According to r²SCAN+rVV10, a free-standing (001) film of 6 cation layers cut from polar orthorhombic (Pca21) Hf0.5Zr0.5O2 (polar axis c, Hf and Zr in alternate planes, with 1 NH3 taken up on each face per 26 Å² cell, faces named by its polarization as cut) (remark: not checked against measurements; the film left that phase as it relaxed, and what it became depends on the search; rough, as the bare film leaves this phase) has a ΔE_ads per NH3 vs. the bare slab (exothermic if negative) of -1.335 eV.
According to LDA on r²SCAN+rVV10 geometries, a substrate-free HfO2 film with a thickness of 8 cation layers, cut parallel to the (011) plane of the polar Pca21 crystal (polar direction [001], 1×2 periodicity, OH⁻/H⁺ adsorbed on the positive/negative surface, 1 of each ion per 74 Å² cell) (remark: not checked against measurements; includes the effect of the field from its faces' net charge; rough, as the bare film leaves this phase) has a ΔE_rxn per pair of charges added to the faces (clean-slab reference, H2O consumed, exothermic if negative) of 0.063 eV.
According to r²SCAN+rVV10, an unsupported (111) nanosheet comprising 5 cationic layers of c-ZrO2 (Fm-3m) (H2O coverage of 2 per 45 Å² on each side) (remark: this method missed its lab check; the film left that phase as it relaxed, and what it became depends on the search; the bare film was held to its symmetry) has a ΔE_ads per H2O vs. the bare slab (exothermic if negative) of -1.572 eV.